monoclinic Mn₃Ga₂O₈ in C2/m, start: r²SCAN
functional: G0W0@r²SCAN
band gap by G0W0 from r2SCAN: 2.70 eV
least direct gap within one spin by G0W0 from r2SCAN: 2.75 eV
splitting of the conduction edge between the spins by G0W0 from r2SCAN: 0.00 eV
splitting of the valence edge between the spins by G0W0 from r2SCAN: 0.00 eV

trigonal Mn₃Nb₆O₁₁ in P3̄m1, start: r²SCAN
functional: G0W0@r²SCAN
band gap by G0W0 from r2SCAN: 1.15 eV
least direct gap within one spin by G0W0 from r2SCAN: 1.52 eV
splitting of the conduction edge between the spins by G0W0 from r2SCAN: 0.00 eV
splitting of the valence edge between the spins by G0W0 from r2SCAN: 0.00 eV